First-principles data

- hexagonal Fe<sub>3</sub>TlTe<sub>3</sub> (P6<sub>3</sub>/m): DFT-r2SCAN theoretical band gap 0.00 eV
- InAlPAs (Pmm2): DFT (LDA) theoretical band gap 0.91 eV